First-principles data

MnCoGe (P6₃/mmc, No. 194), substitutional Ir on the Ge site (Ir_Ge), site fraction 1/12 by SevenNet-l3i5 (machine-learned potential) -> ΔE_sub 1.0 eV